## diamond cubic Si in Fd-3m, Tl on Si's site, in its lowest form at each charge
DD-r2SCAN results
relaxation volume (charge -1, Fermi level at the valence band top): 12.0 Å³
relaxation volume (charge -1, Fermi level at the conduction band bottom): 14.7 Å³
slope of the formation energy with tensile biaxial strain in the (001) plane (charge -1, Fermi level at the valence band top): -94 meV/%
slope of the formation energy with tensile strain under uniaxial stress along [110] (charge -1, Fermi level at the valence band top): -44 meV/%

## 4H-SiC, Al_i, in the lowest form on its migration path
r²SCAN results
remark: not checked against measurements
relaxation volume (charge +3, Fermi level at the valence band top): 11.6 Å³
relaxation volume (charge +3, Fermi level at the conduction band bottom): 12.6 Å³

## wurtzite AlN in P63mc, Ge on Al's site next to O on N's site, in its lowest form at each charge
r²SCAN results
remark: not checked against measurements
relaxation volume (charge -2, Fermi level at the valence band top): 13.3 Å³
relaxation volume (charge -2, Fermi level at the conduction band bottom): -0.2 Å³
slope of the formation energy with tensile biaxial strain in the (001) plane (charge -2, Fermi level at the valence band top): -382 meV/%
slope of the formation energy with tensile strain under uniaxial stress along [100] (charge -2, Fermi level at the valence band top, minimum over orientations): -156 meV/%
slope of the formation energy with tensile strain under uniaxial stress along [100] (charge -2, Fermi level at the valence band top, maximum over orientations): -96 meV/%

## HfO2 in Pca21, F on O's site next to Ti on Hf's site, in its lowest form at each charge
DD-r2SCAN results
remark: not checked against measurements
relaxation volume (charge +1, Fermi level at the valence band top): -4.0 Å³
relaxation volume (charge +1, Fermi level at the conduction band bottom): -2.2 Å³
slope of the formation energy with tensile biaxial strain in the (001) plane (charge +1, Fermi level at the valence band top): 79 meV/%
slope of the formation energy with tensile strain under uniaxial stress along [100] (charge +1, Fermi level at the valence band top): -11 meV/%

## beta-Ga2O3 in C2/m, no. 12, S_O, in its lowest form at each charge
HSE06 results
remark: not checked against measurements
relaxation volume (charge 0): 11.1 Å³
slope of the formation energy with tensile biaxial strain in the (001) plane (charge 0): -113 meV/%
slope of the formation energy with tensile strain under uniaxial stress along [100] (charge 0): -4 meV/%

## wurtzite GaN in P6_3mc, no. 186, (H_i–H_i) defect complex, in its lowest form at each charge
r²SCAN results
remark: not checked against measurements
relaxation volume (charge 0): 5.0 Å³
slope of the formation energy with tensile biaxial strain in the (001) plane (charge 0): -109 meV/%
slope of the formation energy with tensile strain under uniaxial stress along [100] (charge 0): -37 meV/%

## cubic diamond (C), (In_C–V_C) defect complex, in the lowest form on its migration path
r²SCAN results
remark: this method missed its lab check
relaxation volume (charge +1, Fermi level at the valence band top): 9.3 Å³
relaxation volume (charge +1, Fermi level at the conduction band bottom): 10.1 Å³

## α-quartz SiO2, (F_O–V_O) defect complex, in its lowest form at each charge
r²SCAN results
remark: not checked against measurements
relaxation volume (charge -1, Fermi level at the valence band top): -9.9 Å³
relaxation volume (charge -1, Fermi level at the conduction band bottom): -24.8 Å³
slope of the formation energy with tensile biaxial strain in the (001) plane (charge -1, Fermi level at the valence band top): 19 meV/%
slope of the formation energy with tensile strain under uniaxial stress along [100] (charge -1, Fermi level at the valence band top, minimum over orientations): -16 meV/%
slope of the formation energy with tensile strain under uniaxial stress along [100] (charge -1, Fermi level at the valence band top, maximum over orientations): 35 meV/%

## β-Si3N4, Mg_Si, in its lowest form at each charge
r²SCAN results
remark: not checked against measurements
relaxation volume (charge -2, Fermi level at the valence band top): 10.2 Å³
relaxation volume (charge -2, Fermi level at the conduction band bottom): 5.6 Å³
slope of the formation energy with tensile biaxial strain in the (001) plane (charge -2, Fermi level at the valence band top): -214 meV/%
slope of the formation energy with tensile strain under uniaxial stress along [100] (charge -2, Fermi level at the valence band top, minimum over orientations): -99 meV/%
slope of the formation energy with tensile strain under uniaxial stress along [100] (charge -2, Fermi level at the valence band top, maximum over orientations): -23 meV/%

## alpha-Al2O3 in R-3c, no. 167, Ni_i, in its lowest form at each charge
DD-r2SCAN results
remark: not checked against measurements
relaxation volume (charge 0): 11.3 Å³
slope of the formation energy with tensile biaxial strain in the (001) plane (charge 0): -245 meV/%
slope of the formation energy with tensile strain under uniaxial stress along [100] (charge 0, minimum over orientations): -97 meV/%
slope of the formation energy with tensile strain under uniaxial stress along [100] (charge 0, maximum over orientations): -78 meV/%

## hexagonal La2O3 in P-3m1, interstitial Ga, in the lowest form on its migration path
r²SCAN results
remark: a rival form or path lies close; not checked against measurements
relaxation volume (charge +1, Fermi level at the valence band top): 18.1 Å³
relaxation volume (charge +1, Fermi level at the conduction band bottom): 18.4 Å³